r²SCAN run on GeSi₆ (R3m) finished: calculated band gap = 0.7 eV
GLLB-SC run on HfZrSe₄, two-dimensional (2D) nanosheet finished: calculated band gap = 1.1 eV
PBE run on Sr₂HfRuO₆ (I4/m), (100) plane strained biaxially by -2% finished: calculated band gap = 0.0 eV
GLLB-SC run on SnSi₇C₈ (P3m1), (0001) plane strained biaxially by -0.8% finished: calculated band gap = 1.6 eV
HSE06@PBE run on β-disodium disulfide, (112̄0) plane strained biaxially by +3% finished: calculated band gap = 2.2 eV
HSE06@PBE run on Cs2MoNaF6 (Fm-3m), +1.2% biaxial strain in the (111) plane finished: calculated band gap = 4.2 eV
HSE03 run on YLu₃Ni₄Sb₄ (P4̄3m), under an applied pressure of 3 GPa finished: calculated band gap = 0.3 eV
PBEsol run on titanium monoaluminide (P4/nmm), uniaxial [110] strain of +1% finished: calculated band gap = 0.0 eV [observed: unstrained TiAl (phase not stated): band gap = 0 eV (metallic, no gap)]